low-density non-crystalline InGaZnO<sub>4</sub> (mass density 4.75 g/cm³), Zn atom (bonded to 4 O; 3.90 Å from the defect) at interstitial H (charge -1; as a hydroxyl; nearest metals Ga at 2.5 Å, Zn at 2.7 Å, In at 2.8 Å, In at 3.1 Å and In at 3.1 Å)
functional: DFT-r2SCAN
remark: not checked against measurements; a learned potential made the glass; metals trap two of the electrons, and in HSE06 such forms are almost never as stable as charge +1; includes a lasting rearrangement of the glass; without the cell's charged background, about 0.2 eV higher per unit of positive charge; with the core hole its sign may differ
initial-state Zn 1s core-level binding energy shift relative to the Zn average in the defect-free film: 0.34 eV
initial-state ΔBE(Zn 1s) vs. the same atom without the defect: -0.25 eV